Computed values

## La1 P1 S1 Y1(11-20) surface (R3m, No. 160), film 6.1 angstroms in thickness
HSE06 results
work function: 2.88 eV

## In1 Pd1 (C2/m, No. 12)
HSE06 results
DOS within ~0.2 eV of E_F: 0.302 states/eV per atom

## Fe1 In1 O8 Ta2 (Cm, No. 8)
LAK results
remark: doubtful: it includes the strain energy of another functional's geometry
mixing enthalpy with respect to C2/m InTaO4 and C2/m FeTaO4: 16.63 meV per atom

## C1 Ge5 Si1 (Imm2, No. 44), In incorporated on the Ge sublattice (site 7 of 10), with 5% indium
PBEsol results
DOS within ~0.4 eV of E_F: 0.152 states/eV per atom